Simulation summary

Q: What does DFT-r2SCAN give for tetragonal CaLaRu<sub>2</sub>Sn<sub>2</sub> [P4mm, #99]?
A: The DOS near E<sub>F</sub> (about ±0.4 eV) is 0.532 states/eV per atom.

Task: estimate the DFT-PBEsol result for a (11-20)-oriented surface of trigonal C<sub>4</sub>NbSi<sub>2</sub>W [P3m1, #156] (7.8 Å film).
Answer: DOS near E<sub>F</sub> (about ±0.2 eV) 0.244 states/eV per atom

Q: What does DFT-HSE06 give for a (010)-oriented surface of orthorhombic ordered Rb<sub>0.5</sub>K<sub>0.5</sub>C [Pnma, #62] (14.3 Å film)?
A: The nearest-neighbor distance averaged over all atoms is 2.115 Å, the separation of the film's two opposite outermost atomic planes is 11.74 Å and the min. internuclear distance is 1.255 Å.

Q: What does DFT-HSE06 give for the (110) surface of Mn4Co3Ni [P4/mmm] (10.0 Å film)?
A: The total magnetic moment per atom is 2.59 μB/atom.

Q: What does optB88-vdW give for a (101)-oriented surface of tetragonal Pt<sub>4</sub>Sc<sub>5</sub>Zn [P4/mmm, #123] (13.0 Å film)?
A: The E<sub>vac</sub> − E<sub>F</sub> is 3.35 eV.

Task: estimate the PET-OMAD-S (machine-learned potential) result for CuGa4Al [I4/mcm].
Answer: Hill shear modulus 24.07 GPa, E<sub>Hill</sub> 65.16 GPa, stiffness matrix element C11 116.6 GPa, stiffness matrix element C12 46.36 GPa, stiffness matrix element C13 51.66 GPa and stiffness matrix element C33 136.9 GPa

Task: estimate the r²SCAN+D4 result for a sheet of InSbS [C2/m] (4 layers).
Answer: valence band maximum below the vacuum level 5.26 eV

Task: estimate the mTASK result for the point defect Ge<sub>O</sub> (next to 1 Mg and 2 Mo) in wolframite-type MgMoO<sub>4</sub> (1 in 16).
Answer: net spin magnetic moment per cell 0.001 μB and largest on-site spin moment 0.898 μB

Q: What does DFT-PBEsol give for a (100)-oriented surface of orthorhombic FeO<sub>4</sub>Se [Pmn2<sub>1</sub>, #31] (11.9 Å film) (remark: not the ground state)?
A: The total magnetic moment per atom is 0.67 μB/atom.

Task: estimate the PET-OMAD-S (machine-learned potential) result for orthorhombic ordered Al<sub>0.5</sub>In<sub>0.5</sub>Sb [Amm2, #38].
Answer: cell volume per atom 25.0 A^3/atom

Q: What does MACE-MPA-0 (machine-learned potential) give for tetragonal Ga<sub>2</sub>Ti<sub>5</sub>Zn [I4/mmm, #139]?
A: The compression modulus is 115 GPa.

Task: estimate the optB86b-vdW result for the (110) surface of NbWGe4 [C2/m] (12.4 Å film).
Answer: DOS near E<sub>F</sub> (about ±0.2 eV) 0.492 states/eV per atom

Q: What does DFT-HSE06 give for a (101)-oriented surface of tetragonal Ag<sub>4</sub>MgPd<sub>5</sub> [P4/mmm, #123] (6.2 Å film) (remark: doubtful: it includes the strain energy of another functional's geometry)?
A: The E<sub>surf</sub> is 1.29 J/m^2.

Q: What does DFT-r2SCAN give for monoclinic CGe<sub>7</sub>Si<sub>4</sub>Sn<sub>4</sub> [Cm, #8]?
A: The formation enthalpy is 0.20 eV per atom.

Q: What does SOGGA give for a (110) film of Ti2TaBi (about 12 Å thick)?
A: The DOS near E<sub>F</sub> (about ±0.2 eV) is 0.873 states/eV per atom.

Q: What does DFT-r2SCAN give for rhombohedral BiCa<sub>2</sub>Sb [R3m, #160]?
A: The cell volume per atom is 34.0 A^3/atom.

Task: estimate the DFT-PBEsol result for the point defect Br<sub>Cl</sub> (3-fold site) in rhombohedral Cl<sub>8</sub>Mn<sub>3</sub>Na<sub>2</sub> [R-3m, #166] (1 in 16).
Answer: net spin magnetic moment per cell 30 μB and largest on-site spin moment 4.331 μB

Task: estimate the DFT-r2SCAN result for the point defect Cd<sub>Ag</sub> in orthorhombic AgCo<sub>2</sub>Sc<sub>5</sub> [Fmmm, #69] (1 in 4).
Answer: substitutional energy 0.05 eV

Q: What does DFT-PBEsol give for a (010) film of Ni2GaP (about 8 Å thick (on the ordered crystal's own axes), with As for the outermost P)?
A: The nearest-neighbor distance averaged over all atoms is 2.258 Å, the thickness d from the bottommost to the topmost atom is 8.327 Å and the distance from a substituted site to the nearest host atom in the film is 2.347 Å.

Q: What does DFT-PBEsol give for a (110)-oriented surface of tetragonal CTiV [I4<sub>1</sub>md, #109] (8.5 Å film)?
A: The DOS near E<sub>F</sub> (about ±0.2 eV) is 0.810 states/eV per atom.

Q: What does optPBE-vdW give for the point defect Li<sub>Cu</sub> (site 2 of 2) in famatinite-type AsCu<sub>3</sub>Se<sub>4</sub> (1 in 12)?
A: The DOS near E<sub>F</sub> (about ±0.4 eV) is 0.478 states/eV per atom.

Task: estimate the DFT-HSE06 result for the point defect Ir<sub>i</sub><sup>0</sup> in tetragonal Al<sub>4</sub>IrPt<sub>3</sub>Sr<sub>2</sub> [P-4m2, #115] (30-atom cell) (remark: doubtful: a label or description may not fit the structure that was computed).
Answer: DOS near E<sub>F</sub> (about ±0.4 eV) 0.332 states/eV per atom

Q: What does DFT-r2SCAN give for Pb substituting for In (6-fold site) in Pd2In3 [P-3m1] (11.1% Pb)?
A: The DOS near E<sub>F</sub> (about ±0.4 eV) is 0.280 states/eV per atom.

Q: What does DFT-r2SCAN give for the point defect Cd<sub>In</sub> in tetragonal AlInMgTe<sub>4</sub> [I-4, #82] (1 in 5)?
A: The substitutional energy is 0.94 eV.

Task: estimate the DFT-HSE06 result for a (001)-oriented surface of monoclinic K<sub>2</sub>MoO<sub>2</sub>S<sub>2</sub> [C2/c, #15] (8.2 Å film).
Answer: E<sub>surf</sub> 0.12 J/m^2

Q: What does DFT-HSE06 give for rhombohedral B<sub>2</sub>Ga<sub>3</sub>P<sub>3</sub>Sb<sub>2</sub> [R3m, #160] (remark: doubtful: it includes the strain energy of another functional's geometry)?
A: The formation enthalpy is -0.02 eV per atom.

Q: What does DFT-HSE06 give for the point defect Ag<sub>Cu</sub> in monoclinic Al<sub>2</sub>Cu<sub>2</sub>Se<sub>3</sub>Te [C2, #5] (25% Ag)?
A: The calculated largest spacing between adjacent energy levels near the Fermi level is 2.079 eV and the calculated energy gap between occupied and unoccupied states is 2.079 eV.

Task: estimate the DFT-r2SCAN result for the point defect Zr<sub>Hf</sub> in cubic CHfRu<sub>3</sub> [Pm-3m, #221] (1 in 8).
Answer: DOS near E<sub>F</sub> (about ±0.4 eV) 0.300 states/eV per atom

Task: estimate the PET-OMat-S (machine-learned potential) result for tetragonal Au<sub>2</sub>CuTa [P4/mmm, #123] (remark: without LO-TO splitting).
Answer: ω<sub>max</sub>(Γ) 174 1/cm

Task: estimate the DFT-r2SCAN result for the point defect V<sub>P</sub><sup>0</sup> (site 6 of 6) in trigonal Al<sub>3</sub>B<sub>2</sub>InP<sub>6</sub> [P3m1, #156] (36-atom cell).
Answer: average nearest-neighbor outward relaxation at the defect site -0.270 Å and displacement d<sub>max</sub> of the most displaced host atom 0.362 Å

Q: What does HISS give for a (100)-oriented surface of orthorhombic AuCs<sub>3</sub>Ge<sub>4</sub> [Pmmn, #59] (10.7 Å film)?
A: The calculated lowest direct bandgap is 0.628 eV.

Task: estimate the PET-OMat-S (machine-learned potential) result for the (110) surface of Heusler Rh2CuSn [Fm-3m] (8.7 Å film).
Answer: E<sub>surf</sub> 1.51 J/m^2